* Br6 Ge1 Mn2 (P-31m, trigonal), P-31m order with 33% unlike pairs: LDA (remark: doubtful: it includes the strain energy of another functional's geometry) energy relative to the P-31m ordering with 67% unlike pairs 5.042 meV/atom
* Cl6 Li2 Te1 (P-31c, trigonal): r²SCAN (remark: doubtful: it includes the strain energy of another functional's geometry) energy relative to the P-31m ordering with 67% unlike pairs -0.591 meV/atom
* Hf1 Se6 Zr2 (P-31m, trigonal), P-31m order with 33% unlike pairs: LDA (remark: doubtful: it includes the strain energy of another functional's geometry) energy relative to the P-31m ordering with 67% unlike pairs 0.292 meV/atom